Calculated properties

(-111)-oriented monoclinic ZrO2 with a hydroxylated surface holding 2.3 terminal OH, 2.3 bridged OH and 2.3 H2O per square nanometre, Zn atom (in C2H5Zn; bonded to C, and to 3 O of the surface) of the adsorbed product of the step O-H* + ZnEt2 → O-ZnEt* + C2H6, coverage 0.75 per nm²
functional: r2SCAN+rVV10
remark: the product may have lower forms
bond length Zn-C: 1.96 Å
shortest bond length Zn-O (to the surface): 1.97 Å
longest bond length Zn-O (to the surface): 2.26 Å
height above the adsorbate-free surface's top heavy atom: 0.3 Å

AlN(0001) surface with three F atoms per four surface Al atoms, Zn atom (in C2H5Zn; bonded to C, and to 3 F of the surface) of reacted ZnEt2 (split into C2H5Zn (on F) and C2H5 (on Al)), coverage 1.00 per nm²
functional: r2SCAN+rVV10
remark: the slab has an unscreened polarization field; other products may be lower
bond length Zn-C: 1.92 Å
shortest bond length Zn-F (to the surface): 2.04 Å
longest bond length Zn-F (to the surface): 2.13 Å
height above the adsorbate-free surface's top heavy atom: 1.2 Å